Calculated properties

Q: What does r2SCAN+rVV10 give for Ra2OCl2 in Ibam?
A: The volume is 30.8 Å^3/atom.

Q: What does r2SCAN+rVV10 give for Ca3EuI8 in R-3m?
A: The formation energy relative to the convex hull is 7 meV per atom, the cohesive energy Ec is 3.57 eV/atom, the density is 4.31 g cm⁻³ and the formation enthalpy with spin-orbit coupling is -1.824 eV/atom.

Q: What does DFT-r2SCAN give for Y5Pt2Ag in I4/mcm?
A: The total magnetic moment per atom is 0.09 μB/atom.

Q: What does DFT-r2SCAN give for Mg6CuGa in I4/mmm?
A: The volume-normalised absorption cross-section of a small spherical particle in water over 400–700 nm is 6.0 μm²/μm³ and the volume-normalised absorption cross-section of a small spherical particle in water over 700–1350 nm is 1.7 μm²/μm³.